SnGeSb₂Te₅ (Cm, #8) by r²SCAN -> length of lattice vector a 13.74 Å, lattice constant b 6.181 Å, unit cell dimension c 9.701 Å, crystallographic density D_x 6.004 g/cm3, mean NN distance 2.874 Å, β (conventional cell) 133.9 degrees [lab value: SnGeSb2Te5 (trigonal, P-3m1): density 6.46 g/cm³ (X-ray density)]
D022 niobium trialuminide, Ga_Al (site 2 of 2), 1/27 substitution by r²SCAN -> length of lattice vector a 3.828 Å, unit cell dimension c 8.570 Å, average distance from the dopant site to its 12 nearest neighbors 2.820 Å, lattice volume change on a per-atom basis -0.098 %